Task: estimate the PBEsol result for K2Ga2O2TeS (Pmm2) (superlattice, 3/3 stacking).
Answer: V/N 22.7 Å³ per atom

Task: estimate the EAM (force field) result for MgZrCo4 (F-43m).
Answer: V/N 14.1 Å³ per atom